Calculated properties

r²SCAN predicts that a (112)-oriented ZrPd<sub>2</sub> surface (I4/mmm, no. 139) has a surface energy of 1.73 J/m2.
r²SCAN predicts that PdPtCu (P-3m1, no. 164) has a formation energy of -0.10 eV/atom.
vdW-DF3-opt2 gives matlockite-type strontium fluoroiodide a volume of 26.1 Å³/atom.
r²SCAN gives a (110)-oriented RbAu<sub>4</sub>Sn<sub>5</sub> surface (I-4, no. 82) (remark: perhaps lowered by a distortion) a surface energy of 0.38 J/m2.
HSE06 predicts that LiYO2 (Pnma) has a calculated band gap of 6.34 eV.
r2SCAN+rVV10 predicts that a (111)-oriented YPd<sub>3</sub>B surface (Pm-3m, no. 221) has a surface energy of 1.55 J/m2.
PBE gives B11 ZrAg (P4/nmm, no. 129) a net magnetic moment of 0.00 μB/atom.
DD-RSH-CAM with spin-orbit coupling gives ZnSiSb2 (I-42d) a calculated excess of the least direct gap over the band gap by DD-RSH-CAM of 0.24 eV.
r2SCAN+rVV10 gives Y<sub>2</sub>Ni<sub>2</sub>I (R-3m, no. 166) a density of 6.10 g/cm³, an energy above competing phases of 17 meV/atom, a cohesive energy of 4.70 eV/atom and a states at Fermi level of 0.76 per eV per atom.
r²SCAN predicts that KZnP (P-6m2, no. 187) (gap: HSE06, wavelength: 589, thickness: 500) has a calculated Kane energy of the transition across the least direct gap of 5.04 eV.
r²SCAN gives germanium monoxide (P2<sub>1</sub>/c, no. 14) a formation energy of -1.23 eV/atom. Measurements on GeO (phase not stated) find a formation enthalpy of -261.9 kJ/mol (298.15 K, brown form).
VASP (PBEsol) predicts that GaAs doped with carbon to 10^15.5 atoms/cm³ and grown at a temperature of 550 °C (anion share 0.8) has a log10 of the holes per cm³ of 16.42, a log10 of the compensating charge per cm³ of 12.61 and a supersaturation of 1.02 eV.
r²SCAN gives a (001)-oriented BaNi<sub>2</sub>Ge<sub>2</sub> surface (I4/mmm, no. 139) (spin-unpolarized) a work function of 1.30 eV.
Our DFT code (PBEsol) predicts that Si: silicon with 2 B and 1 Pt added, and 1 Si removed, in charge state −2, structure 6ad469 has an energy from the start of -0.97 eV.
r2SCAN+rVV10 predicts that CaMg2Cl6 (P-31m) has a calculated band gap of 6.06 eV.
PBE gives Li<sub>2</sub>BaGe (Pmmn, no. 59) a net magnetic moment of 0.00 μB/atom.
r²SCAN predicts that Ca2SnSe3 (Imm2) has a net magnetic moment of 0.00 μB/atom.
PBE predicts that titanium disulfide (P-3m1, no. 164) has a net magnetic moment of 0.00 μB/atom.
band alignment (HSE06, as a correction to r2SCAN+rVV10) predicts that a (100)-oriented Ba<sub>2</sub>GaSbO<sub>6</sub> surface (Fm-3m, no. 225) (against: water) has a margin for making hydrogen at pH 7 by HSE06 of 0.47 eV, a margin for making oxygen at pH 7 by HSE06 of 0.56 eV and a limiting margin for splitting neutral water by HSE06 of 0.47 eV.
r²SCAN gives LuNiBC (P4/nmm, no. 129) a formation energy of -0.64 eV/atom.
r²SCAN predicts that Al<sub>4</sub>GeAs<sub>4</sub>O<sub>18</sub> (Cmm2, no. 35) has a formation energy of -2.12 eV/atom.
VASP (RPBE) predicts that the Pt-on-Re(0001) slab (strain −1%, temperature 170 °C) has a d-band centre of -2.62 eV, a lowest exchange energy with the second layer of 0.09 eV, a CO adsorption energy of -0.931 eV, a M-CO stretch of atop CO of 436 cm⁻¹ and a C-O stretch of atop CO of 2065 cm⁻¹.
r²SCAN gives Mg<sub>2</sub>CuAs<sub>2</sub> (P3m1, no. 156) a density of 4.57 g/cm³, an energy above competing phases of 99 meV/atom, a cohesive energy of 3.05 eV/atom and a states at Fermi level of 0.35 per eV per atom.
HSE06 gives threefold-coordinated oxygen vacancy adjacent to Ge in ZrO<sub>2</sub> at Δμ(O) = −3 eV an optical depth of the first electron of 3.64 eV, a correlation energy U of -0.556 eV and a binding energy of 0.580 eV.
r²SCAN gives SrPtSi (P213) a formation energy of -1.10 eV/atom.
r²SCAN gives a neutral oxygen vacancy defect (VO) in lanthanum stannate (Fd-3m, no. 227) (μ_O at the O-rich limit) a formation energy of 4.77 eV.
VASP (PBEsol with hybrid band edges) gives MoSe<sub>2</sub> grown in a hydrogen ambient (10^−0.5 bar, 675 °C, anion share 0.6) with Nb at a doping level of 10^15.3 cm⁻³ and given a post-growth anneal at 650 °C (remark: in holes, at the solubility limit) a log10 of the doping limit per cm³ of 20.66.
r²SCAN predicts that Ni<sub>7</sub>CuSb<sub>2</sub> (C2/m, no. 12) has a volume of 12.2 Å³/atom.
VASP (PBEsol, Makov-Payne) gives fourfold vacancy in polar HfO2 at Δμ(O) = −1 eV (remark: Fermi level 2 eV below the conduction edge) a formation energy of 4.72 eV.
HSE06 predicts that RbLiZnO<sub>2</sub> (C2/c, no. 15) has a calculated band gap of 4.08 eV.
r²SCAN predicts that antiperovskite Mn<sub>3</sub>RhN has a formation energy of -0.51 eV/atom.
r2SCAN+rVV10, against HSE06's band edges gives thallium at the lead position (TlPb) in PbThI<sub>6</sub> (P-31c, no. 163) a defect's donor level, below the conduction-band bottom of 2.94 eV, a defect's acceptor level, above the valence-band top of 0.76 eV and a defect's deepest level, from the nearer band edge of 0.76 eV.